crystal & space group & functional & modulus of rigidity (Hill average) [GPa] & VRH Young's modulus [GPa] & elastic constant C$_{11}$ [GPa] & elastic constant C$_{12}$ [GPa] & elastic constant C$_{13}$ [GPa] & elastic constant C$_{33}$ [GPa] \\
\hline
Ga$_2$In$_3$P$_4$As & R3m & SevenNet-l3i5 (machine-learned potential) & 35.40 & 88.79 & 110.0 & 36.12 & 33.39 & 115.7 \\
Zn$_5$CdS$_2$O$_4$ & P3m1 & SevenNet-0 (machine-learned potential) & 27.37 & 74.40 & 126.1 & 71.59 & 64.11 & 140.1 \\